Computed values

compound & space group & system & functional & remark & result \\
\hline
reactant complex of the gas-phase abstraction Cu(Me-amd) + Cl → Cu(CH3NC(CH2)NCH3) + HCl & - & doublet; Me-amd: N,N'-dimethylacetamidinate & PBE0-D3(BJ)//ωB97X-D3(BJ) & not checked against measurements & H(298 K) − ΣH(free reactants, 298 K) -339.3 kJ mol⁻¹ \\
In-Ga-Zn oxide (amorphous, 1:4:1 metal atomic ratio) & - & Ga atom (bonded to 4 O; 3.98 Å from the defect) at an O vacancy (charge 0; the missing O was bonded to 1 In and 2 Ga; nearest metals Ga at 1.8 Å, In at 1.8 Å, Ga at 2.6 Å, Ga at 3.3 Å and Ga at 3.3 Å) & r2SCAN meta-GGA & not checked against measurements; a learned potential made the glass; with the core hole its sign may differ & ΔEB(Ga 1s, initial state) with respect to the pristine-film Ga average -0.06 eV; initial-state contribution to the Ga 1s binding energy shift, referenced to the same atom with no defect present -0.01 eV \\
Ti(0001) with a terrace F density of 7.6 per nm² & - & etch step *TiF3 + *F → TiF4(g) (the Ti is an adatom, and takes F from the terrace), surface unit cell of 1.19 nm² & rev-vdW-DF2//r2SCAN+rVV10 & not checked against measurements; a higher saddle may lie on the way; its electronic state is in doubt; r2SCAN+rVV10's magnetism here may be an artefact & activation energy barrier 0.84 eV; barrier for the reverse step, starting from the adsorbed products 0.43 eV; effective barrier including desorption, defined as the largest rise from any state to a later state 3.86 eV \\
low quartz (silicon dioxide) & - & Si-site Ag, net magnetization 1 μB (q = -2), 0 μB (q = -3), metastable geometry for q = -2 & HISS & an unsure charge correction; one vibration describes it poorly; such values missed their lab check & Huang–Rhys factor on the q = -2 potential energy surface, starting from the q = -3 structure 97; effective phonon frequency ħΩ for charge state -2 in the -2/-3 configuration coordinate diagram 15 meV; Huang–Rhys factor on the q = -3 potential energy surface, starting from the q = -2 structure 47; effective phonon frequency ħΩ for charge state -3 in the -2/-3 configuration coordinate diagram 26 meV; luminescence band width at 0 K for capture of an electron by the defect with charge -2 0.49 eV; spectral width of the emission at T = 0 K (h⁺ capture, initial q = -3) 0.51 eV \\
intermediate of the gas-phase ligand exchange Ta(N(CH3)2)5 + SiH2Cl2 → Ta(N(CH3)2)4Cl + SiH2ClN(CH3)2 & - & singlet state, after bond formation but before bond cleavage & ωB97M-V//ωB97X-D3(BJ) & not checked against measurements & H(298 K) − ΣH(free reactants, 298 K) -24.9 kJ mol⁻¹ \\
the transition state of the gas-phase silylation MnCp2 + SiH4 → Mn(SiH3)Cp + CpH & - & sextet path & ωB97X-D3(BJ) & - & imaginary-mode wavenumber (magnitude) 1390 1/cm; r_Mn–H (extra reactant–reactant bond) 2.15 Å; MBO of the extra Mn–H bond between the two reactants 0.12; sum of Hirshfeld atomic charges Σq over the fragment from reactant 1 0.09 e; net spin population on the first reactant fragment 4.93 \\
reaction Ru(CH2CHCHCH2)(PhEt)(g) + 13 O2(g) → Ru(s) + 12 CO2(g) + 6 H2(g) + 2 H2O(g) & - & PhEt: ethylbenzene & ωB97M(2) with measured sublimation enthalpies & the same calculation in ωB97M-V missed its lab check & ΔHr at 298 K -54.62 eV \\
adsorbate-free (100) surface of Si₀.₅Ge₀.₅ with p(2×2)-ordered tilted dimers & - & surface Si atom (bonded to Si and 2 Ge, and to C of the adsorbate; 0.7 Å below the adsorbate-free surface's top heavy atom) beside intact adsorbed CO, adsorption density 0.82 nm⁻² & r2SCAN ΔSCF on r2SCAN+rVV10 geometries & one random arrangement of the alloy & Si 2p3/2 core-level binding energy (CLBE, from the surface's pre-adsorption vacuum level, aligned to one measured peak) 104.86 eV; ΔEB(Si 2p3/2) relative to the substrate line 0.65 eV; initial-state component of the Si 2p3/2 binding energy shift with respect to the substrate line 0.39 eV; final-state contribution to the Si 2p3/2 core-level shift relative to the substrate peak 0.26 eV \\
In-Ga-Zn oxide (amorphous, 1:3:6 metal atomic ratio) & - & Zn atom (with a share of the trapped electrons; neighbours O at 1.89, 2.04 and 2.14 Å; nearest metal Zn at 2.39 Å; 3.36 Å from the defect) at interstitial H (charge -1; as a hydroxyl; nearest metals Zn at 2.2 Å, Zn at 2.4 Å, Ga at 2.4 Å, Zn at 2.7 Å and Zn at 2.8 Å) & r2SCAN ΔSCF & not checked against measurements; a learned potential made the glass; metals trap two of the electrons, and in HSE06 such forms are almost never as stable as charge +1; includes a lasting rearrangement of the glass; without the cell's charged background, about 0.2 eV higher per unit of positive charge & Zn 2p chemical shift in binding energy, referenced to the average of all Zn sites in the defect-free film -0.05 eV \\
cubic yttria & No. 206 & Y-site Bi, charge -1, spin 1/2, on the Y site with 6 O at a mean 2.28 Å, about C3 symmetry, nucleus: Bi with 6 O at 2.37 to 2.61 Å, part of the defect and with the most spin & r2SCAN on HSE06 geometries & this charge is never the stable one; the isotropic part lacks core polarization & Fermi contact hyperfine coupling of ²⁰⁹Bi -1867 MHz; b for ²⁰⁹Bi (A∥ = a + 2b) 610 MHz \\
an N vacancy with added H near the interface of Si3N4 on Si(001) & - & 3.7 Å into the amorphous Si3N4 from interface 1 & HSE06 hybrid DFT & one site in one model; the passivant doesn't stay bonded at the defect; its depth differs with its charge; not checked against measurements & binding energy Eb referenced to an isolated H atom, positive for a bound state, with the defect charge unchanged at +1 2.13 eV \\
HZO (HfZrO₄) & No. 7 & Zr-site Al paired with a vacancy on the O sublattice, polar orthorhombic phase, Hf and Zr in alternate (001) planes, charge 0, spin 1/2, on the O site with 2 Hf and 2 Zr at a mean 2.19 Å, about C1 symmetry, nucleus: O with 2 Hf at 2.06 to 2.07 Å and 1 Zr at 2.17 Å, 5.12 Å from the atom with the most spin & r2SCAN on HSE06 geometries & - & oxygen-17 quadrupole coupling constant (QCC) 1.82 MHz; site spin magnetisation (Voronoi-cell integration) 0.013 electrons \\
breakdown of Ru(CO)₄ already adsorbed on Al/Ru-terminated RuAl(110) into Ru(CO)₃* and CO* & - & - & harmonic transition-state theory on r2SCAN+rVV10//rev-vdW-DF2 & the same calculation in rev-vdW-DF2 missed its lab check on barriers; the energy of spin polarization is rev-vdW-DF2's; the barrier may be far too high, as the path may not begin at the reactant's lowest pose; it probably has a faster way to split; the saddle is mainly another motion than the bond's breaking; the slab's lower magnetic state isn't used; further bonds break past the saddle & log10(k_rev/s⁻¹) at 300 °C, per site at unit coverages 7.8; reactive sticking coefficient at 300 °C (log10) 0.0 \\
the reaction HCl* → Cl* + H* on Si-terminated PtSi(011) (axes b < a < c) precovered with 7.6 Pt per nm² & - & 1.58 nm² cell & r2SCAN+rVV10//rev-vdW-DF2 & the same calculation in rev-vdW-DF2 missed its lab check on clean surfaces' barriers; the layer has a lower arrangement that the search missed; the saddle has no imaginary mode on a rigid slab & TS energy vs. gas-phase reactant -0.32 eV \\
a-GaZnO (Ga:Zn = 5:1) & - & Ga atom (bonded to 5 O at 1.81 to 2.13 Å), pristine structure from quench run 4 & r2SCAN meta-GGA & such values missed their lab check; a learned potential made the glass & gallium-71 quadrupolar coupling C_Q 19.8 MHz; asymmetry ηQ of the quadrupole coupling tensor 0.45 \\
lone Ni ad-atom on Ir(111) & - & prior to any reaction with the substrate & r2SCAN+rVV10 & this method missed its lab check & −E_ads, relative to the free atom (positive for stable adsorption) 4.06 eV \\
orthorhombic Pca2_1 HfO₂:Sr (3.12% of cation sites) with compensating vacancies on 1.56% and additional uncompensated vacancies on 3.12% of the O sites & - & stress-free, one Hf₃₁SrO₆₁ SQS, homogeneous ferroelectric reversal, oxygen shifting across the cation planes via the Pbcm phase & r2SCAN meta-GGA & not checked against measurements & activation barrier for ferroelectric switching 173.5 meV per formula unit; total energy change on polarization reversal with the dopant configuration frozen 14.1 meV per formula unit; half the switched polarization along c 67.2 μC cm⁻² \\
bare Mo(110) & - & band of the Ga-C stretch of CH3 bonded to Ga (one mode per cell) at the reacting site after the step GaMe3 → GaMe2* + Me*, 1.1 nm² cell & rev-vdW-DF2 & the product may have lower forms & mean bond distance of the stretching bonds 1.984 Å \\
NH₂/NH-terminated β-Si₃N₄(0001) (6.0 NH₂ nm⁻², 6.0 NH nm⁻²) & - & reaction N-H* + MnCp2 → N-Mn(C5H5)* + CpH (first ligand exchange), surface cell area 1.50 nm² & r2SCAN+rVV10 & not checked against measurements & E_rxn (separated products vs. separated reactants) 0.30 eV; energy of reaction from isolated reactants to isolated products, at the best site identified -0.24 eV; reaction energy from separated reactants to adsorbed products, before desorption 0.10 eV; desorption energy of the gaseous product 0.21 eV \\
Al(N(CH3)2)Cl2 adsorbed on Al-terminated Ni2Al3(10-11) & - & - & rev-vdW-DF2 & this method missed its lab check & adsorption energy E_ads (negative = bound) -2.89 eV; formation energy w.r.t. Al(s) + CH₄(g) + NH₃(g) + HCl(g) + H₂(g) -3.43 eV \\
fluorinated monoclinic ZrO₂(1̄11) with 18.0 × 10¹⁴ F atoms/cm² & - & recoil ejection of ZrF from the surface, outward normal kick, whole ZrF moiety with shared ligands, anchored by 3 Zr-O, 3 Zr-F and 1 F-Zr bonds, Zr 2.30 Å below the highest atom, 1.33 nm² cell, 0 K & r2SCAN meta-GGA & - & mean Zr–O anchoring bond length, pre-kick 2.07 Å; mean Zr–F anchoring bond length, pre-kick 2.20 Å; r(F–Zr) of the bond to the substrate prior to the kick 2.35 Å; pre-kick Zr-F bond length in the group 2.02 Å; Σq_Bader of the group before the kick 1.99 e; pre-kick Bader charge of the kicked Zr 2.71 e \\
the reaction MoF6* → MoF5* + F* on Si-terminated Mo3Si(110) precovered with 5.9 CH3 per nm² & - & 1.35 nm² cell & r2SCAN+rVV10//rev-vdW-DF2 & the same calculation in rev-vdW-DF2 missed its lab check on clean surfaces' barriers; the layer rearranges into a higher form than its reference, and a lower one may exist; DFT didn't follow the whole path & forward activation barrier from the adsorbed reactant 0.86 eV; difference in gas-referenced transition-state energy between the covered and clean surfaces (covered − clean) 0.07 eV \\
reaction Hf(CH3O)(MeCp)2(NH2)* → Hf(MeCp)2(NH2)* + CH3O* on Hf/N-terminated HfN(100) & - & - & harmonic transition-state theory on optB88-vdW//rev-vdW-DF2 & the same calculation in rev-vdW-DF2 missed its lab check on barriers & log10(kf/s⁻¹) at 200 °C -0.8; log10(kf/s⁻¹) at 300 °C 1.6; log10(kf/s⁻¹) at 400 °C 3.2; log10(k_rev/s⁻¹) at 300 °C, per site at unit coverages 4.2 \\
interstitial O defect near the a-Al₂O₃/β-Ga₂O₃ interface with (2̄01) orientation & - & 0.7 Å into the β-Ga2O3 from interface 1, bonded to 1 Al + 1 Ga + 1 O at charge +1, bonded to 3 Al at charge -2, Fermi level at the VBM of β-Ga2O3, against O2 molecules & r2SCAN meta-GGA & one site in one model; not checked against measurements & formation energy, charge state +1 1.38 eV; formation energy, charge state 0 1.87 eV \\
RuSi & Pm-3m & I trapped at a vacancy of Si & RPBE on rescaled r2SCAN geometries & not checked against measurements; the small cell strains the interstitial, raising its energy & common logarithm of the vacancy content per matrix atom that puts half of the I in I–vacancy complexes at 100 °C -78.2; common logarithm of the vacancy content per matrix atom that puts half of the I in I–vacancy complexes at 400 °C -42.8; common logarithm of the vacancy content per matrix atom that puts half of the I in I–vacancy complexes at 800 °C -26.4 \\
orthorhombic Al₃Ni & No. 62 & N interstitial paired with a vacancy on the Al sublattice, Al vacancy at Wyckoff 8d & RPBE & not checked against measurements; a lower pair with a displaced host atom isn't counted; only metastable, as the same atoms are lower as a pair & relative formation energy of N (most stable site = 0) under extreme Al-rich conditions, at which a native defect forms at no energy cost 2.52 eV; relative formation energy of N (most stable site = 0) under extreme Ni-rich conditions, at which a native defect forms at no energy cost 1.19 eV; E_f − E_f,min for N sites at mid-range chemical potentials 1.48 eV \\
bare α-Al2O3(0001) & - & etch step COF2(g) → COF (on 1 Al and 1 O) + F (on 1 Al), with the surface's Al-Al, Al-O and Al-O parted (COF2 breaking its C-F bond), 1.37 nm² cell & r2SCAN+rVV10 & charges from the smooth valence density & Σq_Bader (gas-derived atoms, TS) -0.16 e; net Bader charge on the atoms originating from the gas, with the products adsorbed -0.38 e \\
the reaction Rh(PF3)* → Rh* + PF3* on Rh(111) precovered with 6.0 P per nm² & - & 1.01 nm² cell & optB88-vdW//rev-vdW-DF2 & the same calculation in rev-vdW-DF2 missed its lab check on clean surfaces' barriers; the barrier may be too high, as the path starts above the reactants' lowest state & forward activation barrier from the adsorbed reactant 0.80 eV \\
Er-substituted polar orthorhombic Hf₀.₅Zr₀.₅O₂ with Er on 6.25% of cation sites and 1.56% of the O sites vacant to compensate it & - & (001) film, -2% biaxial strain, Hf₁₅Zr₁₅Er₂O₆₃ SQS cell, homogeneous polarization switching with polar and spacer layers interchanged & HSE06 on r2SCAN+rVV10 geometries & 4f levels left out & theoretical band gap Eg (at the transition state) 5.18 eV \\
Si₂H₆(ads) → 2 SiH₃(ads) on NbSi₂(101̄2) (Si-terminated) with a preadsorbed Br coverage of 6.5 nm⁻² & - & 1.53 nm² surface supercell & RPBE//rev-vdW-DF2 & the surface itself rearranges; the layer rearranges into a higher form than its reference, and a lower one may exist; only an estimate, as no saddle converged; it binds differently on the clean surface; the clean surface's value is doubtful & difference in gas-referenced transition-state energy between the covered and clean surfaces (covered − clean) 2.50 eV \\
cassiterite (stannic oxide) & - & S hopping between interstitial positions, path: the lowest for long-range travel along one line, charge +2 & HSE06 hybrid DFT & a rival form or path lies close; not checked against measurements & lowest principal component of the activation elastic dipole tensor, transition state minus the orientation average of the ground state (positive if the crystal expands) -16.2 eV; ΔP2 (ΔP1 ≤ ΔP2 ≤ ΔP3), principal values of the saddle-point elastic dipole minus the orientation-averaged ground-state dipole, positive = expansive -6.3 eV; max. principal value of the migration dipole tensor, transition state minus orientational average of the ground state (> 0 for expansion) 3.8 eV \\
bare bixbyite In2O3(111) & - & O atom (in HO2; bonded to O, and to 2 In of the surface) of reacted H2O2 (split into HO2 (on In) and H (on O)), coverage 0.56 per nm² & PBEsol ΔSCF on r2SCAN+rVV10 geometries & other products may be lower; less sure, as electrons probably drifted into a level that the hole pulls down & O 1s core-level binding energy (CLBE, from the surface's pre-adsorption vacuum level, aligned to one measured peak) 537.31 eV; ΔEB(O 1s) relative to the substrate line 2.20 eV \\